First-principles data

According to r2SCAN, NiAs-type ScTe has a lowest zone-center optical phonon frequency (negative if imaginary) of 119.3 1/cm.

According to rVV10, Zr3PtSe8 (No. 164) (at 3 GPa) has a lowest zone-center optical phonon frequency (negative if imaginary) of 24.73 1/cm.

At the r2SCAN level, Al3InS6 (No. 8) (+2% biaxial strain in the (001) plane) shows a lowest zone-center optical phonon frequency (negative if imaginary) of 63.19 1/cm, an average high-frequency dielectric constant of 4.019 and an orientationally averaged refractive index in the long-wavelength limit of 2.005.

At the PBEsol level, alpha-PbBiVO5 (-1.5% uniaxial strain along [001]) shows a lowest zone-center optical phonon frequency (negative if imaginary) of 45.78 1/cm, an average high-frequency dielectric constant of 5.362 and an orientationally averaged refractive index in the long-wavelength limit of 2.316.

At the r2SCAN level, Ba4SSe3 (No. 65) (+1.2% biaxial strain in the (100) plane) shows a lowest zone-center optical phonon frequency (negative if imaginary) of 55.75 1/cm, an average high-frequency dielectric constant of 4.632 and an orientationally averaged refractive index in the long-wavelength limit of 2.152.

At the PBEsol level, YNi2Zn4 (I4/mmm) shows a lowest zone-center optical phonon frequency (negative if imaginary) of 102.2 1/cm, a phonon-limited in-plane resistivity ρab at room temperature of 13.45 micro-ohm cm, a phonon contribution to the c-axis resistivity at room temperature of 21.05 micro-ohm cm, an electron-phonon coupling parameter of 0.243 and a 300 K electron mean free path of 8.894 nm.

According to PET-OMAD-S (machine-learned potential), Pb7Sn3 (No. 12) (+2% biaxial strain in the (001) plane, other dimensions held) has a lowest zone-center optical phonon frequency (negative if imaginary) of 21.20 1/cm.

At the HSE06 level, SrLaO4 (Cm) (+1.5% biaxial strain in the (100) plane) shows a lowest zone-center optical phonon frequency (negative if imaginary) of -241.3 1/cm.

At the EAM (force field) level, L12 NiAu3 (No. 221) shows a lowest zone-center optical phonon frequency (negative if imaginary) of 82.92 1/cm.

At the PET-OMat-S (machine-learned potential) level, Fe5Ge (No. 164) shows a lowest zone-center optical phonon frequency (negative if imaginary) of 146.1 1/cm.

At the PET-OMat-S (machine-learned potential) level, CaHfN2 (No. 129) shows a lowest zone-center optical phonon frequency (negative if imaginary) of -39.77 1/cm.

At the PET-OMAD-S (machine-learned potential) level, Ir4In4AlB (No. 12) shows a lowest zone-center optical phonon frequency (negative if imaginary) of 72.38 1/cm.